First-principles data

SrWO4, (010) film, about 12 Å thick (on the ordered crystal's own axes), with Se for the outermost O; HSE06; electron affinity 4.11 eV
PtSSe, 2D slab; TASK; electron affinity 4.20 eV